Calculated properties

* HfRhAs, slab cut parallel to the (10-10) plane, slab thickness of about 11 Å, surface indexed in the ordered cell: PBEsol density of states N(E) averaged over approximately EF ± 0.2 eV 0.668 states/eV per atom
* TiNb2Mo3 [Cmm2]: PBEsol density of states N(E) averaged over approximately EF ± 0.2 eV 0.988 states/eV per atom
* (001) Ni4CuSe8 surface [F-43m], film thickness 14.8 Å: PBEsol density of states N(E) averaged over approximately EF ± 0.2 eV 0.595 states/eV per atom
* (001) Ag2ZnF5 surface [Cmcm], film thickness 10.6 Å: PBEsol density of states N(E) averaged over approximately EF ± 0.2 eV 0.653 states/eV per atom
* Hf3Zn2In, slab cut parallel to the (101) plane, thickness ≈ 12 Å, indexed as {301} in the underlying tetragonal cell, Ag substituted for the outermost Zn: PBEsol density of states N(E) averaged over approximately EF ± 0.2 eV 0.964 states/eV per atom
* MoFePtNi, slab cut parallel to the (100) plane, film thickness ~7 Å: optPBE-vdW density of states N(E) averaged over approximately EF ± 0.2 eV 1.058 states/eV per atom, spin polarization around the Fermi energy -16.80 %, highest spin moment of any atom 2.573 Bohr magnetons
* HfZr2TiN4 [C2/m], (010) surface, 6.3 Å film: AM05 density of states N(E) averaged over approximately EF ± 0.2 eV 0.461 states/eV per atom
* Nb4AlGeC2 [P-6m2]: PBEsol density of states N(E) averaged over approximately EF ± 0.2 eV 0.377 states/eV per atom
* (110) Sr4Cu2Al3 surface [C2/m], film thickness 7.8 Å: HSE06 density of states N(E) averaged over approximately EF ± 0.2 eV 0.663 states/eV per atom
* (100) MoNi2Si2 surface [P4/mbm], film thickness 16.8 Å: LDA density of states N(E) averaged over approximately EF ± 0.2 eV 0.427 states/eV per atom
* Hf6Sn2Ge [P-62m]: optB88-vdW density of states N(E) averaged over approximately EF ± 0.2 eV 0.349 states/eV per atom
* Sc5RuPd4 [P4/mmm]: r²SCAN+SOC density of states N(E) averaged over approximately EF ± 0.2 eV 0.485 states/eV per atom
* (0001) Ti2W3 surface [R-3m], film thickness 13.7 Å: r²SCAN density of states N(E) averaged over approximately EF ± 0.2 eV 1.154 states/eV per atom
* (101) SrCa4Mg surface [P4/mmm], film thickness 11.6 Å: r²SCAN+SOC density of states N(E) averaged over approximately EF ± 0.2 eV 1.135 states/eV per atom
* (10-11) Cu2SnP2 surface [P-3m1], film thickness 5.9 Å: r²SCAN density of states N(E) averaged over approximately EF ± 0.2 eV 0.515 states/eV per atom
* (11-20) RuPt2Au surface [R-3m], film thickness 8.3 Å: PBEsol density of states N(E) averaged over approximately EF ± 0.2 eV 1.446 states/eV per atom
* MgCo4Ga3 [R-3m], (11-20) surface, 8.1 Å film: PBEsol density of states N(E) averaged over approximately EF ± 0.2 eV 1.194 states/eV per atom
* NbAu2Zn3 [P4/mmm]: PBEsol density of states N(E) averaged over approximately EF ± 0.2 eV 0.405 states/eV per atom, Voigt–Reuss–Hill shear modulus 39.35 GPa, modulus of elasticity (Hill average) 108.5 GPa, c11 216.2 GPa, c12 110.7 GPa, c13 133.1 GPa
* (100) Ir8Cu surface [I4/mmm], film thickness 8.1 Å: PBEsol density of states N(E) averaged over approximately EF ± 0.2 eV 1.294 states/eV per atom
* Mg3La4Sc [P4/mmm]: PBEsol density of states N(E) averaged over approximately EF ± 0.2 eV 1.166 states/eV per atom, Voigt–Reuss–Hill shear modulus 20.27 GPa, modulus of elasticity (Hill average) 51.48 GPa, c11 50.02 GPa, c12 30.10 GPa, c13 32.27 GPa
* (001) aluminum surface, film thickness 10.0 Å: PBEsol density of states N(E) averaged over approximately EF ± 0.2 eV 0.451 states/eV per atom
* Ni2Sn [P6_3/mmc]: PBEsol density of states N(E) averaged over approximately EF ± 0.2 eV 0.617 states/eV per atom, Voigt–Reuss–Hill shear modulus 42.68 GPa, modulus of elasticity (Hill average) 118.2 GPa, c11 256.6 GPa, c12 194.0 GPa, c13 80.80 GPa
* (010) IrCu surface [C2/m], film thickness 8.0 Å: vdW-DF density of states N(E) averaged over approximately EF ± 0.2 eV 1.017 states/eV per atom
* (100) Y2ScAu2 surface [P4/mbm], film thickness 11.9 Å: r²SCAN density of states N(E) averaged over approximately EF ± 0.2 eV 1.014 states/eV per atom
* (0001) Fe3Pt surface [R-3m], film thickness 4.3 Å: HSE06 density of states N(E) averaged over approximately EF ± 0.2 eV 0.285 states/eV per atom, spin polarization around the Fermi energy -24.60 %, highest spin moment of any atom 3.241 Bohr magnetons
* SrMgAl4 [P6/mmm]: HLE17 density of states N(E) averaged over approximately EF ± 0.2 eV 0.482 states/eV per atom
* (100) WRh3 surface [Pmmn], film thickness 8.6 Å: r²SCAN density of states N(E) averaged over approximately EF ± 0.2 eV 1.054 states/eV per atom
* (110) Ag2Cu surface [Fmmm], film thickness 7.6 Å: r²SCAN density of states N(E) averaged over approximately EF ± 0.2 eV 0.283 states/eV per atom
* (11-20) BaPd2Ga surface [R-3m], film thickness 4.4 Å: HSE06 (remark: doubtful) density of states N(E) averaged over approximately EF ± 0.2 eV 0.543 states/eV per atom
* (100) YbMn2Ge2 surface [I4/mmm], film thickness 7.8 Å: r²SCAN (remark: 4f moments left out) density of states N(E) averaged over approximately EF ± 0.2 eV 0.692 states/eV per atom, spin polarization around the Fermi energy -17.73 %, highest spin moment of any atom 3.492 Bohr magnetons
* (001) Ta8Nb3 surface [C2/m], film thickness 10.9 Å: r²SCAN density of states N(E) averaged over approximately EF ± 0.2 eV 1.210 states/eV per atom
* (111) L12 zirconium trialuminide surface [Pm-3m], film thickness 9.4 Å: PBEsol density of states N(E) averaged over approximately EF ± 0.2 eV 0.358 states/eV per atom